First-principles data

rhombohedral strontium hexafluoroplumbate (No. 148) | SevenNet-0 (machine-learned potential) | formation enthalpy -2.68 eV atom⁻¹
trigonal InBP2 (No. 156) | PET-OMat-S (machine-learned potential) | formation enthalpy 0.13 eV atom⁻¹
trigonal IrCu3Al6 (No. 156) | r2SCAN meta-GGA | formation enthalpy -0.45 eV atom⁻¹
cubic VNi7 (No. 225) | DFT (PBEsol) | formation enthalpy -0.09 eV atom⁻¹
tetragonal TiW2Ge2 (No. 127) | TM (remark: doubtful: it includes the strain energy of another functional's geometry) | formation enthalpy -0.08 eV atom⁻¹
rhombohedral KInBr3 (No. 148) | r2SCAN meta-GGA | formation enthalpy -1.46 eV atom⁻¹
monoclinic C6H2I4 (No. 14) | r²SCAN+D3(BJ) (remark: doubtful: it includes the strain energy of another functional's geometry) | formation enthalpy 0.10 eV atom⁻¹
NiAl (Pmmn) | r²SCAN-L (remark: doubtful: it includes the strain energy of another functional's geometry) | formation enthalpy -0.60 eV atom⁻¹ [lab value: NiAl (B2, Pm-3m): formation enthalpy -120 kJ/mol]
trigonal CsGeBiI6 (No. 149) | MS0 (remark: doubtful: it includes the strain energy of another functional's geometry) | formation enthalpy -0.78 eV atom⁻¹
orthorhombic MnFe3CoNi (No. 38) | DFT-LDA (remark: doubtful: it includes the strain energy of another functional's geometry) | formation enthalpy 0.12 eV atom⁻¹
monoclinic TiV3Co4Ge4 (No. 6) | MACE-MPA-0 (machine-learned potential) | formation enthalpy -0.39 eV atom⁻¹
tetragonal Zr3Pt4As4 (No. 121) | DFT-LDA | formation enthalpy -0.78 eV atom⁻¹
trigonal Ba3OsSb2O6 (No. 164) | r2SCAN meta-GGA | formation enthalpy -1.78 eV atom⁻¹
tetragonal WFeCo6 (No. 123) | DFT (PBEsol) (remark: not the ground state) | formation enthalpy 0.01 eV atom⁻¹
Au5Cu3 (P4/mmm) | GAM (remark: doubtful: it relaxed to a cell whose proportions differ from the given one's by over 8%) | formation enthalpy -0.02 eV atom⁻¹
Nb3Mo2Cu2 (R3m) | r2SCAN meta-GGA | formation enthalpy 0.34 eV atom⁻¹